crystal & symmetry & system & functional & remark & result & measured \\
\hline
Ru3PtAl4 & Pmmm & Ge substituting for Al (next to 6 Al, 2 Pt and 6 Ru), 1 in 16 & mBEEF & doubtful: it includes the strain energy of another functional's geometry & ΔE$_{sub}$ 0.79 eV & - \\
hafnium(IV) nitride & R$\bar{3}$m & (11$\bar{2}$0) surface plane, 8.5 Å film & HSE12 & - & ionization potential 3.90 eV & - \\
Fe$_{7}$Ir & I4/mmm & (1 0 0) surface plane, 8.0 Å film & HSE & - & electronic DOS in a window of about ±0.2 eV centered on the Fermi energy 0.381 states/eV per atom; maximum site-projected spin moment 3.296 Bohr magnetons & - \\
NaCuC$_{2}$ & P4/mmm & (1 1 0) surface plane, 7.9 Å film & PBEsol+D3(BJ) & doubtful: it includes the strain energy of another functional's geometry & E$_{surf}$ 0.36 J/m^2 & - \\
Mn2Co3Si & Cmmm & (010) surface, 11.9 Å film & HISS & doubtful: it includes the strain energy of another functional's geometry & E$_{surf}$ 1.65 J/m^2 & - \\
V$_{4}$SnC$_{2}$Se & P$\bar{6}$m2 & - & r2SCAN-L & - & electronic DOS in a window of about ±0.4 eV centered on the Fermi energy 0.764 states/eV per atom & - \\
Au2InBSe4 & I-4 & - & r²SCAN & - & mass density 7.507 g/cm³; avg. NN distance r$_{NN}$ 2.285 angstrom; lattice parameter a 5.802 angstrom; c lattice constant 10.98 angstrom; average distance from Au to its 4 nearest neighbors 2.619 angstrom & - \\
Mg$_{5}$Sc$_{3}$ & Cmmm & Zr incorporated on the Sc sublattice (Zr$_{\mathrm{Sc}}$) (14-fold site), 1 in 12 & DFT-LDA & doubtful: it includes the strain energy of another functional's geometry & ΔE$_{sub}$ 0.31 eV & - \\
Mg$_{2}$SeI$_{2}$ & - & S incorporated on the Se sublattice (S$_{\mathrm{Se}}$) in a sheet, 1 in 7 & vdW-DF2 & - & CBM depth below vacuum 3.84 eV & - \\
In$_{4}$PAs$_{3}$ & R$\bar{3}$m & (11$\bar{2}$0) surface plane, 5.9 Å film & r²SCAN & - & avg. NN distance r$_{NN}$ 2.749 angstrom; distance between the top and bottom atomic planes of the slab 3.966 angstrom; minimum interatomic distance 2.686 angstrom & - \\
Ca$_{2}$PtO$_{4}$ & Cmmm & N incorporated on the O sublattice (N$_{\mathrm{O}}$) (4-fold site), 1 in 16 & HSE & - & lattice parameter a 6.798 angstrom; lattice parameter b 9.235 angstrom; c lattice constant 3.212 angstrom; average distance from the impurity site to the 2 nearest atoms 1.978 angstrom; change in average atomic volume 0.301 % & - \\
Cs$_{2}$CaSe$_{2}$ & C2/c & neutral vacant Ca site (Va$_{\mathrm{Ca}}$), 30-atom cell & r²SCAN & - & maximum site-projected spin moment 0.201 Bohr magnetons & - \\
Ga2AlBAs4 & Cm & - & HSE & - & formation energy from the elements -0.29 eV atom⁻¹ & - \\
NaInTiF$_{6}$ & P312 & O incorporated on the F sublattice (O$_{\mathrm{F}}$), 1 in 18 & HSE & - & ΔE$_{sub}$ 2.53 eV & - \\
IrPt2Ni9 & P4/mmm & Au substituting for Ir, 1 in 4 & GGA-PBEsol & doubtful & net spin magnetisation per cell 25.92 Bohr magnetons & - \\
NbS$_{2}$F$_{2}$ & P$\bar{1}$ & - & r2SCAN+D3(BJ)-ATM+SOC & - & computed minimum direct band gap 1.883 eV & - \\
Hf$_{2}$Zr$_{2}$NbS$_{10}$ & P3m1 & neutral vacant Hf site (Va$_{\mathrm{Hf}}$) (site 1 of 2), 45-atom cell, from the pure elements & HSE06+D3(BJ) & doubtful: it includes the strain energy of another functional's geometry & ΔE$_{f}$ 7.75 eV & - \\
strontium hafnate & P4/mbm & - & DD-r2SCANH & - & computed VBM–CBM gap 6.21 eV & SrHfO3 (cubic perovskite, Pm-3m): band gap 6.1 eV \\
Au5Sb3 & Pmm2 & P substituting for Sb (site 1 of 3), 1 in 12 & GGA-PBEsol & - & ΔE$_{sub}$ -0.01 eV & - \\
NbSnPtS$_{6}$ & P3m1 & Cr incorporated on the Pt sublattice (Cr$_{\mathrm{Pt}}$), 1 in 4 & r2SCAN+rVV10 & - & lattice parameter a 3.521 angstrom; c lattice constant 17.10 angstrom; average distance from the impurity site to the 6 nearest atoms 2.401 angstrom; change in average atomic volume -0.852 % & - \\
ZrTiSe2Te2 & - & sheet & HSE & - & WF 5.02 eV & - \\
Pb$_{4}$SnS$_{4}$Se & Cm & (0 1 0) surface plane, 4.2 Å film & r²SCAN & - & CBM depth below vacuum 3.05 eV & - \\
Rh$_{3}$CoGa$_{4}$ & P4/mmm & (1 1 0) surface plane, 8.4 Å film & r²SCAN & - & magnetic moment 0.09 μB/atom & - \\
MgZn$_{4}$SeTe$_{4}$ & Cm & - & GGA-PBEsol & - & harmonic average of the effective mass of holes over crystal directions 0.221 mₑ & - \\
Au$_{2}$Ag & I4/mmm & (0 0 1) surface plane, 6.1 Å film & BEEF-vdW & - & computed VBM–CBM gap 0.00 eV & - \\
Ti$_{5}$Pt$_{3}$ & Cmmm & neutral vacant Pt site (Va$_{\mathrm{Pt}}$) (next to 4 Pt and 8 Ti), 32-atom cell, Pt-rich & PET-OMat-S (machine-learned potential) & - & ΔE$_{f}$ 3.05 eV & - \\
Na$_{2}$Nb$_{2}$Se$_{3}$S & P3m1 & neutral interstitial H atom (H$_{\mathrm{i}}$), 32-atom cell & HSE & - & computed largest E$_{g}$ near the Fermi energy 0.776 eV; computed highest occupied to lowest unoccupied eigenvalue gap 0.000 eV & - \\
RaPo$_{3}$ & P4/mbm & (1 0 0) surface plane, 4.1 Å film & HSE & - & avg. NN distance r$_{NN}$ 3.311 angstrom; distance between the top and bottom atomic planes of the slab 2.977 angstrom; minimum interatomic distance 3.200 angstrom & - \\
Sc$_{2}$PTe$_{2}$ & - & 2D sheet & r²SCAN & - & electronic DOS in a window of about ±0.4 eV centered on the Fermi energy 0.453 states/eV per atom & - \\
Ga$_{3}$Al$_{2}$P$_{5}$ & C2 & (1 0 0) surface plane, 17.2 Å film & r²SCAN & - & computed minimum direct band gap 1.530 eV & - \\
manganese(II) fluorosulfate & P$\bar{3}$ & 2D sheet, 2 layers & HSE06+D3(BJ) & - & CBM effective mass 0.60 mₑ & - \\
Ta$_{2}$Nb$_{3}$VN$_{6}$ & P$\bar{6}$m2 & Sn incorporated on the Nb sublattice (Sn$_{\mathrm{Nb}}$) (site 2 of 2), 1 in 12 & r²SCAN & - & lattice parameter a 2.942 angstrom; c lattice constant 16.67 angstrom; average distance from the impurity site to the 6 nearest atoms 2.334 angstrom; change in average atomic volume 1.007 % & - \\